Computed values

When Ga-site Fe in beta-Ga₂O₃ (C2/m) (charge +1, spin 2, on the Ga site with 6 O at a mean 2.00 Å, about C1 symmetry, nucleus: Ga with 6 O at 1.92 to 2.15 Å, 3.11 Å from the atom with the most spin) is calculated with HSE06 (remark: the ground state is unsure), the ⁶⁹Ga quadrupole coupling constant is 11.6 MHz, the quadrupole asymmetry parameter is 0.56, the Voronoi spin population of the atom is 0.003 electrons, the l = 0 projected spin population in the atom's PAW sphere is 0.001 electrons and the PAW-sphere p spin population of the atom is 0.002 electrons.

When N-site O neighboring the Ga vacancy in GaN (charge -1, spin 1/2, about C1 symmetry, nucleus: Ga with 4 N at 1.92 to 1.95 Å, 1.92 Å from the atom with the most spin) is calculated with DD-PBE0 on HSE06 geometries, the ⁶⁹Ga quadrupole coupling constant is 11.0 MHz and the Voronoi spin population of the atom is -0.004 electrons.